Computed values

PBE0-D3(BJ)//ωB97X-D3(BJ) run on gas-phase dissociative ionization e⁻ + Ru(EtCp)Et(CO)2 → Ru(EtCp)(CO)2⁺ (rearranged) + C2H5 + 2 e⁻ (remark: not checked against measurements) finished: thermochemical threshold energy at 0 K = 8.79 eV
PBEsol run on cubic Li2CdPb (Fm-3m), crystal structure from r2SCAN finished: mean Fermi velocity = 10.9 ×10⁵ m/s
optB88-vdW//r2SCAN+rVV10 run on amorphous Al2O3 with 7.2 OH/nm², reaction OH* + EtOH → OEt* + H2O (EtOH = ethanol), supercell area of 1.11 nm² (remark: not checked against measurements; one patch of a glass that a learned potential made; the slab has a lower form) finished: reaction energy (from the separated reactants to the adsorbed products) = -0.59 eV, reaction energy (from the separated reactants to the separated products) = -0.12 eV, desorption energy of the gaseous product = 0.46 eV
optB88-vdW//rev-vdW-DF2 run on reaction MoH2Cp2* + H* → MoH2(Cp)* + CpH* on Mo(321) (remark: the same calculation in rev-vdW-DF2 missed its lab check; only an estimate, as no saddle converged) finished: activation barrier from the separately adsorbed reactants = 1.72 eV
HSE06 run on substitutional F on the Se site of freestanding single-layer Janus MoSSe (2H phase) (remark: such values missed their lab check) finished: transition level above valence band (+1/0) = 0.96 eV, transition level below conduction band (+1/0) = 1.14 eV, transition level relative to the vacuum level (+1/0) = -5.11 eV
HSE06 + Boltzmann transport with a constant relaxation time run on tetragonal YSi2, crystal structure from r2SCAN (remark: the same calculation in r2SCAN missed its lab check on Hall coefficients for a constant mean free path) finished: ordinary weak-field Hall coefficient at 295 K (negative if electron-like) (field along a) = 0.205 ×10⁻¹⁰ m³/C, ordinary weak-field Hall coefficient at 295 K (negative if electron-like) (field along c) = -3.84 ×10⁻¹⁰ m³/C, ordinary weak-field Hall coefficient at 295 K (negative if electron-like) (averaged over directions) = -1.14 ×10⁻¹⁰ m³/C
scalar-relativistic LDA run on an isolated pair of neutral Ga and Ta atoms, lowest electronic state found, spin-unrestricted (remark: unlike r2SCAN's) finished: net number of unpaired spins (0.35 Å apart) = 0.00, net number of unpaired spins (1.6 Å apart) = 0.00, net number of unpaired spins (1.8 Å apart) = 0.00, net number of unpaired spins (2 Å apart) = 0.00, net number of unpaired spins (2.2 Å apart) = 4
PBEsol ΔSCF on r2SCAN+rVV10 geometries run on distorted, bare (100) slab of cubic TaN, C atom (bonded to H, O and 2 C) of intact adsorbed iPrOH, adsorbate coverage of 0.65 per nm² (remark: not checked against measurements; the thin slab distorts; the surface is metastable, as it has a lower form; the slab is probably too thin, so it may be 0.4 eV off; the hole is probably overscreened in this small cell) finished: core-level C 1s binding-energy shift (relative to C bonded to H, O and 2 C in gaseous iPrOH, after adding the adsorbate-free surface's work function) = -1.19 eV
r²SCAN run on IrAl (Pm-3m), free-standing 1.21 nm diameter [110] nanowire, 36 atoms per repeat, as Al18Ir18, 300 K, current along the wire, by projection on atomic spheres (remark: magnetic here, unlike the bulk, perhaps spuriously; functionals differ widely on its moments) finished: share of the ballistic conductance (on the undercoordinated atoms) = 80.0 %
r2SCAN-D4//PBE0-D3(BJ) run on the gas-phase reaction MnF2 → MnF + F finished: bond dissociation enthalpy at 298 K = 538.4 kJ/mol
r²SCAN run on fcc Rh Σ5(001) twist GB with Si solute, solute coverage of 1.38 nm⁻² (remark: this method missed its lab check) finished: segregation energy from its most stable site in bulk Rh (negative if bound) (most stable site) = -0.56 eV
optB88-vdW//r2SCAN+rVV10 run on amorphous HfO2 with 6.7 OH/nm², reaction OH* + Si(nBu)(OH)3 → C4H11O3Si* + H2O (Si(nBu)(OH)3 = butyltrihydroxysilane), supercell area of 1.19 nm² (remark: r2SCAN+rVV10 missed its lab check on barriers; a lower path may exist; one patch of a glass that a learned potential made) finished: activation barrier (from the adsorbed state) = 0.47 eV, transition-state energy (relative to the separated reactants) = -1.45 eV
r²SCAN run on β-Si3N4 (P63/m), N on Si's site, net spin 1 μB at charge -4 and 0 μB at charge -5 (remark: one charge is never the lowest (negative U); the same atoms are lower as another defect; an unsure charge correction; this method missed its lab check) finished: transition level above valence band (-4/-5) = 4.19 eV, transition level below conduction band (-4/-5) = 0.80 eV
r²SCAN run on amorphous In-Ga oxide (In:Ga = 1:1), O atom (bonded to 1 In and 3 Ga; 3.47 Å from the defect) at interstitial H (charge -1; as H on metal; nearest metals Ga at 1.6 Å, In at 1.8 Å, Ga at 3.3 Å, In at 3.3 Å and In at 3.5 Å) (remark: such values missed their lab check; a learned potential made the glass; usually not the lowest form at this charge; includes a lasting rearrangement of the glass) finished: quadrupole coupling C_Q of ¹⁷O = 1.93 MHz, field-gradient asymmetry η = 0.53
LDA on r2SCAN+rVV10 geometries run on free-standing (112) slab of tetragonal (P42/nmc) ZrO2 with 8 cation layers, indexed in a 3.6 × 3.6 × 5.2 Å basis, double-sided H2O adsorption, 5 per side per 37 Å² cell (remark: not checked against measurements; it may have no barrier to the lower form; some molecules are loosely bound and turn easily; sensitive to the arrangement of H; only metastable) finished: magnitude of the difference between its faces' vacuum levels = 0.01 eV
ωB97M-V/SMD//B3LYP-D4 run on hydrolysis of the Ge–H bond in the germanium cluster model Ge(GeH3)3–H in aqueous solution, direct mechanism in pure water, no adduct, 3 extra explicit H2O (remark: this method missed its lab check; ωB97M-V's barriers for Ge and SiGe are far above those from measured etch rates) finished: gas-phase electronic part of the Gibbs energy barrier at 25 °C = 196.1 kJ/mol, continuum solvation part of the Gibbs energy barrier at 25 °C = -39.1 kJ/mol, zero-point part of the Gibbs energy barrier at 25 °C = -8.4 kJ/mol, thermal enthalpy part of the Gibbs energy barrier at 25 °C = -2.2 kJ/mol, entropic (-TΔS) part of the Gibbs energy barrier at 25 °C = 51.1 kJ/mol
B3LYP-D4/C-PCM run on fourth transition state in the aqueous cleavage of the In-O bond of In(OH)2(H2O)-OIn(OH)2(H2O) (a cluster model of In2O3) by H3PO4, 3 further explicit waters, etchant at 1 mol/L, a path on which the metal first binds the new group; at this point: In-O breaks finished: In-O distance (bond to the leaving group) = 2.958 Å, magnitude of the imaginary frequency = 105 cm-1
DD-r2SCAN run on bixbyite In2O3 (Ia-3), W on In's site, in its lowest form at each charge (remark: not checked against measurements) finished: lowest principal value of the elastic dipole (positive if it expands the crystal) (charge +3, Fermi level at the valence band top) = 0.3 eV, middle principal value of the elastic dipole (positive if it expands the crystal) (charge +3, Fermi level at the valence band top) = 1.1 eV, highest principal value of the elastic dipole (positive if it expands the crystal) (charge +3, Fermi level at the valence band top) = 1.4 eV
ωB97M-V//ωB97X-D3(BJ) run on gas-phase dissociation SiH2Me2 → SiH2Me + CH3 (remark: not checked against measurements) finished: bond dissociation energy at 0 K = 3.90 eV
r2SCAN+rVV10 run on amorphous SiO2 with a surface OH density of 4.1 nm⁻², reaction O-H* + SiH3Me → O-SiH2Me* + H2 (first ligand exchange), simulation cell of area 1.45 nm² (remark: one patch of a glass that a learned potential made) finished: lower bound on the transition state's imaginary frequency = 837 cm-1
HISS run on a-In-Ga-Zn-O (In:Ga:Zn = 2:1:2) containing an O_i defect, incorporated as peroxide when the defect charge is 0, one O forming bonds of 1.94 and 1.95 Å to Zn, the other of 1.90 Å to Ga and 2.10 Å to Zn (remark: a learned potential made the glass; not checked against measurements, and a related check on crystals missed; one site in one model) finished: transition level below conduction band (0/-2) = 1.12 eV, transition level above valence band (0/-2) = 2.05 eV
ωB97M-V//ωB97X-D3(BJ) run on gas-phase dissociative electron attachment e⁻ + CuCl(NCMe) → CuCl⁻ + MeCN, NCMe: acetonitrile (remark: not checked against measurements) finished: thermochemical threshold energy at 0 K = 0.41 eV
r2SCAN+rVV10 run on CuCl2(001), reaction Cu* + 2 Cl* + en(g) → Cu vacancy + CuCl2(en)(g) (en = ethylenediamine) at a top Cu atom (originally bonded to 4 Cl), 1.67 nm² cell (remark: not checked against measurements; a lower magnetic state may exist) finished: overall reaction energy per atom removed = 1.63 eV
PBEsol ΔSCF on r2SCAN+rVV10 geometries run on Si(100)-(2×1), with one Cl on each dimer atom, C atom (bonded to H, C and N; one of 2 alike) of intact adsorbed 1,3-dimethylimidazol-2-ylidene, coverage 0.85 per nm² (remark: a bond of the surface opens; less sure, as electrons probably drifted into a level that the hole pulls down) finished: core-level C 1s binding energy (from the vacuum level of the adsorbate-free surface, calibrated to one measured line) = 291.77 eV
PBEsol + non-self-consistent spin-orbit coupling on rescaled r2SCAN geometries run on cubic Au (Fm-3m), free-standing 0.48 nm diameter [110] nanowire, 3-atom repeat unit, axial transport at 300 K (remark: not checked against measurements) finished: ballistic conductance (Fermi level shifted by -0.2 eV) = 2.93 G₀, ballistic conductance (Fermi level shifted by -0.1 eV) = 3.00 G₀, ballistic conductance (Fermi level shifted by +0.1 eV) = 3.00 G₀, ballistic conductance (Fermi level shifted by +0.2 eV) = 3.02 G₀
r2SCAN+rVV10 run on wurtzite Al0.67Sc0.33N in which Be replaces 8.33% of the cations and O replaces 8.33% of the anions, zero stress, one Al28Sc16Be4N44O4 special quasirandom structure (SQS) finished: effective coordination number of N = 3.6, mean bond length of N = 1.916 Å, effective coordination number of O = 3.1, mean bond length of O = 1.903 Å
scalar-relativistic LDA run on Na–Rb pair (neutral atoms, isolated), lowest-lying state found, central collision (b = 0), energy in the centre-of-mass frame (remark: not checked against measurements) finished: distance of closest approach (at 1 eV) = 2.185 Å, distance of closest approach (at 3 eV) = 1.905 Å, distance of closest approach (at 10 eV) = 1.576 Å, distance of closest approach (at 30 eV) = 1.272 Å, distance of closest approach (at 100 eV) = 0.937 Å, distance of closest approach (at 300 eV) = 0.695 Å
PBEsol on r2SCAN geometries run on cubic NiAl (Pm-3m), dissolved Si, element-rich limits at μi = μi(pure element) or where a vacancy formation energy reaches zero, other compounds neglected (remark: the same calculation in r2SCAN missed its lab check; this route is in doubt) finished: equilibrium activation energy of diffusion by Ni vacancies, from its most stable site (Ni-rich) = 6.16 eV, equilibrium activation energy of diffusion by Al vacancies, from its most stable site (Ni-rich) = 2.71 eV, equilibrium activation energy of diffusion by Ni vacancies, from its most stable site (Al-rich) = 2.80 eV, equilibrium activation energy of diffusion by Al vacancies, from its most stable site (Al-rich) = 3.83 eV
HSE06 ΔSCF on r2SCAN geometries run on a-InGaZnO (In:Ga:Zn = 1:3:6), O atom (neighbours Zn at 1.82 Å (which has 4 O), Ga at 1.82 Å (4 O), Zn at 1.94 Å (4 O); 3.88 Å from the defect) at an O vacancy holding one H (charge -1; as H on metal; the missing O was bonded to 1 In, 2 Ga and 1 Zn; nearest metals Ga at 1.7 Å, Ga at 1.7 Å, Zn at 1.9 Å, In at 2.6 Å and Ga at 3.2 Å) (remark: not checked against measurements; a learned potential made the glass; metals trap two of the electrons, and in HSE06 such forms are almost never as stable as charge +1; without the cell's charged background, about 0.2 eV higher per unit of positive charge) finished: core-level O 1s binding-energy shift (relative to its element's mean in the defect-free film) = -0.39 eV
PBEsol run on planar-constrained hexagonal h-GaN with 8.33% of the cations replaced by Gd, -2% biaxial strain relative to the wurtzite phase's (0001) plane, one Ga44Gd4N48 SQS cell (remark: not checked against measurements) finished: energy relative to the wurtzite film = 559.6 meV per formula unit
r2SCAN-D4//ωB97X-D3(BJ) run on gaseous HCO, name: formyl radical finished: adiabatic ionization energy = 8.44 eV
r2SCAN+rVV10 run on bare Ru(0001), reaction HfCl4 → HfCl3* + Cl* at a full inhibitor layer of butanethiol (bound by BuSH → C4H9S* + ½ H2; 5.7 per nm²), less one molecule per cell,, 1.57 nm² cell (remark: not checked against measurements) finished: reaction energy (from the separated reactants to the adsorbed products) = -1.09 eV